First-principles data

Compound & Space group & Case & Method & Bond length r(N–Zr) in the defect centre [Å] \\
\hline
hexagonal lanthanum sesquioxide & P-3m1 & Zr–N complex (Zr_La–N_O), -2 charge state, 6-fold coordinated O site, Cs symmetry & HSE06 at r2SCAN's lattice & 2.063 \\